The (101) surface of Sc2HfRu3 intermetallic in P4/mmm (9.1 Å film) was studied in HSE12 (remark: doubtful: it includes the strain energy of another functional's geometry), where its surface energy equals 2.54 J/m².
Within r²SCAN, Y2Zn8InGa intermetallic in Immm is found to have a theoretical bandgap energy of 0.00 eV.
Within r2SCAN+SOC, Zr at the Nb position (ZrNb) in SrNbIr intermetallic in P4/nmm (1 in 8) is found to have an electronic density of states near the Fermi level (within about 0.4 eV) of 0.774 states/eV per atom.
In the lab, Fe5Si3 (P63/mcm) shows an ordered moment of 1.05 μB (Mn5Si3 type, for Fe, one of two inequivalent Fe sites). Within SCAN+rVV10, Fe5Si3 in P63/mcm is found to have an electronic density of states near the Fermi level (within about 0.4 eV) of 0.665 states/eV per atom, a spin polarisation in the vicinity of the Fermi level of -55.26 % and a maximum local spin moment of 2.138 μ_B.
Co3IrAl2Ga2 intermetallic in Pmmm was studied in optB86b-vdW, where its magnetic moment per atom equals 0.02 μ_B/atom.
Se at the Te position (SeTe) in Y6FeTe2 (yttrium iron telluride) in P-62m (1 in 6) was studied in HSE, where its electronic density of states near the Fermi level (within about 0.4 eV) equals 0.634 states/eV per atom, its spin polarisation in the vicinity of the Fermi level equals 13.24 %, its net magnetic moment of the simulation cell (spin only) equals 5.363 μ_B and its maximum local spin moment equals 2.945 μ_B.
The (100) surface of Sr2Pt2Sn intermetallic in C2/c (9.8 Å film) was studied in mBEEF (remark: doubtful: it includes the strain energy of another functional's geometry), where its surface energy equals 0.74 J/m².
Neutral Ga on the As site (GaAs) (next to 3 B) in InGaB2As4 in P1 (32-atom cell, from the pure elements) was studied in GGA-PBEsol, where its E_form equals 1.14 eV.
A neutral missing Au atom (VAu) (site 3 of 7) in Au12In3Bi intermetallic in Amm2 (32-atom cell, from the pure elements) was studied in r²SCAN, where its E_form equals 0.12 eV.
Within SOGGA, the (001) surface of NiBi2O6 (nickel bismuth oxide) in P4_2/mnm (4.9 Å film) (remark: doubtful: it includes the strain energy of another functional's geometry) is found to have a surface energy of 1.30 J/m².
Within r²SCAN, Pt at the Pd position (PtPd) (9-fold site) in CaPd4Al6 intermetallic in P-6m2 (1 in 12) is found to have a lattice constant a of 7.224 Å, a lattice parameter c of 4.083 Å, an average of the 9 shortest interatomic distances from the doping site of 2.584 Å and a relative variation of the volume per atom of 0.027 %.
Within optB88-vdW, the (101) surface of Nb5Ir4Rh intermetallic in P4/mmm (11.2 Å film) is found to have an electronic density of states near the Fermi level (within about 0.2 eV) of 0.811 states/eV per atom.
Within HSE, the (10-10) surface of LiTl2TiCl6 (lithium thallium titanium chloride) in P-3m1 (5.9 Å film) is found to have a magnetic moment per atom of 0.10 μ_B/atom.
BeCd3SeTe3 in Cm was studied in GGA-PBEsol, where its atomic volume equals 29.3 A^3/atom.
Within r²SCAN, the (11-20) surface of AuAg intermetallic in P-6m2 (7.1 Å film) is found to have an average nearest-neighbor distance of 2.787 Å, a height difference between the highest and lowest nuclei in the film of 5.705 Å and a closest atom–atom distance of 2.739 Å.
La5CS4 in I4/m was studied in r2SCAN+SOC (remark: doubtful: it includes the strain energy of another functional's geometry), where its heat of formation equals -2.04 eV/atom.
Within r²SCAN, a neutral Sc-on-Ir antisite in Sc5Ir3 in P63/mcm (32-atom cell, Sc-rich) is found to have an E_form of 1.06 eV.
Within GGA-PBEsol, NbWTi2O8 (niobium tungsten titanium oxide) in Pmmm is found to have an electronic density of states near the Fermi level (within about 0.4 eV) of 0.539 states/eV per atom.
Within HSE06+D3(BJ), Li2IrBr6 (lithium iridium bromide) in P-31m is found to have a magnetic moment per atom of 0.11 μ_B/atom.
Within GGA-PBEsol, the (010) surface of Cd2HgS3 in Cmc21 (3.6 Å film) is found to have a surface energy of 0.27 J/m².
Within r2SCAN+SOC, the (110) surface of RbIn4I5 in I4/m (7.7 Å film) is found to have an EA of 2.68 eV.
Mg4Pt2PdAg intermetallic in R-3m was studied in r2SCAN+SOC, where its electronic density of states near the Fermi level (within about 0.4 eV) equals 0.321 states/eV per atom.
The (110) surface of TiAuZn2 intermetallic in Fm-3m (6.6 Å film) was studied in PET-OMAD-S (machine-learned potential), where its surface energy equals 1.42 J/m².
Neutral interstitial Zr (Zr_{i}) in Zr2Ir3PtSi4 (zirconium iridium platinum silicide) in P-4m2 (30-atom cell) was studied in GGA-PBEsol, where its electronic density of states near the Fermi level (within about 0.4 eV) equals 0.429 states/eV per atom.
Neutral interstitial Ge (Ge_{i}) in Ba2Ag4SnGe3 (barium silver tin germanide) in P-4m2 (30-atom cell, from the pure elements) was studied in r2SCAN+SOC (remark: doubtful: it includes the strain energy of another functional's geometry), where its E_form equals 1.24 eV.
A neutral Sc vacancy in Sc2WBiO8 in Cmmm (24-atom cell, from the pure elements) was studied in r²SCAN, where its E_form equals 13.25 eV.
Within r²SCAN, neutral W on the Nb site (WNb) in TiNbWRu intermetallic in Pmmm (32-atom cell) is found to have an electronic density of states near the Fermi level (within about 0.4 eV) of 0.557 states/eV per atom.
Within r²SCAN, the (100) surface of Ta4WC5 (tantalum tungsten carbide) in C2/m (13.5 Å film) is found to have an average nearest-neighbor distance of 2.121 Å, a height difference between the highest and lowest nuclei in the film of 12.35 Å and a closest atom–atom distance of 1.997 Å.
The (0001) surface of IrAl3 intermetallic in P6_3/mmc (7.7 Å film) was studied in r²SCAN, where its average nearest-neighbor distance equals 2.499 Å, its height difference between the highest and lowest nuclei in the film equals 6.279 Å and its closest atom–atom distance equals 2.473 Å.
The (100) surface of Sc2S2Se in Immm (11.1 Å film) was studied in HSE, where its EA equals 3.58 eV.
Neutral interstitial He (He_{i}) in Sc3Cu2Zn3 intermetallic in P-62m (24-atom cell) was studied in GGA-PBEsol, where its electronic density of states near the Fermi level (within about 0.4 eV) equals 0.722 states/eV per atom.
Within GGA-PBEsol, the (100) surface of MgTi2Ir2 intermetallic in P4/mbm (11.1 Å film) is found to have an electronic density of states near the Fermi level (within about 0.2 eV) of 0.891 states/eV per atom.